Calculated properties

[r2SCAN+U+rVV10 shifted to the HSE06 gap] WRb2Br4F2 (C2/m, monoclinic): RI at 589 nm (vibration direction 50° from a) = 1.78, n(589 nm) at 37° from c = 2.00, refractive index at 589 nm for light polarized at 8° to b = 2.06
[r2SCAN+U shifted to the HSE06 gap] Fe5O3F7 (C2, monoclinic): refractive index n along [010] at λ = 589 nm = 1.86, RI at 589 nm (vibration direction 27° from a) = 2.01, n(589 nm) at 27° from c = 2.21
[r2SCAN] Ca7Y (Fm-3m): 3d-projected local density of states at the Fermi level per eV per calcium atom = 0.44, 4d-projected local density of states at the Fermi level per eV per yttrium atom = 1.20
[r2SCAN] SnSc6P2S3 (C2/m, monoclinic): avg. Im ε_inter for λ from 800 to 2500 nm = 13
[r2SCAN] PbLi2TeO6 (Pnn2, orthorhombic): lead electric field gradient (Vzz) = -13.9 ×10²¹ V/m², ηQ(Pb) = 0.01, tellurium electric field gradient (Vzz) = -4.87 ×10²¹ V/m², ηQ(Te) = 0.18
[r2SCAN] YDyTb2N4 (P2/m, monoclinic): effective mass of electrons along the crystallographic b axis = 0.18 mₑ, effective electron mass m*e (∥ [10−1]) = 0.19 mₑ, effective electron mass m*e (∥ [101]) = 0.20 mₑ
[HSE06] ScGdS2I2 (Pmm2, orthorhombic): calculated smallest direct gap = 3.00 eV, calculated band gap with SOC = 2.75 eV
[r2SCAN shifted to the HSE06 gap] MnLi5H8 (Cmmm, orthorhombic): long-wavelength refractive index = 1.77, optical permittivity ε_opt = 3.14, real part of the complex refractive index at 589 nm = 1.81, long-wavelength birefringence = 0.045, double refraction for 589 nm light = 0.050, Abbe's number = 26
[r2SCAN] Cd2La2AsPO2 (P4mm, tetragonal): avg. Bader vol. (La) = 20.3 Å3, avg. Bader vol. (Cd) = 19.1 Å3, avg. Bader vol. (As) = 29.4 Å3, avg. Bader vol. (P) = 27.6 Å3, avg. Bader vol. (O) = 13.7 Å3
[r2SCAN] In11MgBa (C2/m, monoclinic): shortest In–In bond length = 3.03 angstrom, Mg–In nearest-neighbor distance = 3.03 angstrom, Ba–In nearest-neighbor distance = 3.85 angstrom
[r2SCAN] V7Ga (I4/mmm): volume = 14 Å^3/atom
[r2SCAN] Ni4Fe3 (Immm, orthorhombic): 3d-projected local density of states at the Fermi level per eV per iron atom = 0.72, 3d-projected local density of states at the Fermi level per eV per nickel atom = 0.54
[r2SCAN+U] CaBiPuO6 (P-31c): Bi 6s electron count per atom (filled states) = 1.8, band center ε_6s − E_VBM of occupied Bi states = -7.15 eV, Bi 6p electron count per atom (filled states) = 1.2, band center ε_6p − E_VBM of occupied Bi states = -3.47 eV, Pu 6d electron count per atom (filled states) = 1.6, band center ε_6d − E_VBM of occupied Pu states = -3.42 eV
[r2SCAN+rVV10] Ga2AuCuTe4 (I-4, tetragonal): volume = 28 Å^3/atom
[HSE06] CoLi3NaTeO6 (C2, monoclinic): calculated band gap Eg = 3.9 eV
[r2SCAN] MnMg2SrH8 (P-3m1, trigonal): n-type DOS effective mass = 3.4 mₑ, effective density of states in the conduction band at room temperature = 1.6e+20 per cm³, E(next same-spin CB) − E(lowest CB) = 2.25 eV, hole effective mass mh* = 4.1 mₑ, mh* (DOS) = 9.1 mₑ, 300 K effective density of valence-band states NV = 6.8e+20 per cm³